## an As dangling bond (backed by one Al, one Ga and one In) near the interface of Al2O3 on As-terminated In0.5Ga0.5As(001), 1.0 Å into the In0.5Ga0.5As from interface 2, the lower As-terminated (001) face of In0.5Ga0.5As against Al2O3, total charge 0, reaction: As-H + HCl → As-Cl + H2
RPBE results
remark: one path at one site in one model; an end point may not be fully relaxed; the path dips below its end; not checked against measurements
ΔE of the final state (reference: passivated site alone at q = 0 and free HCl): 1.46 eV